First-principles data

LiCd2InTe4 in I-42m, Sn substituting for In, 1 in 4 by PBEsol (remark: doubtful: the moment doesn't fit the electron count, so bands are partly filled on this k-mesh) => total magnetic moment per cell 0.501 μ_B, max. atomic spin moment m<sub>s</sub> 0.082 μ_B
Sr2ZnO3 in C2/c, (001) surface, 17.7 Å film by optB88-vdW (remark: doubtful: it includes the strain energy of another functional's geometry) => γ<sub>surf</sub> 1.2 J/m²
Y8Si3Te3Se in R-3m, neutral Y vacancy (6-fold site), 30-atom cell by PBEsol => density of states within about 0.4 eV of the Fermi energy 0.507 states/eV per atom
Be<sub>2</sub>Mg<sub>4</sub>SSe<sub>2</sub>Te<sub>3</sub> in Cm by r2SCAN => E<sub>f</sub> -1.0 eV/atom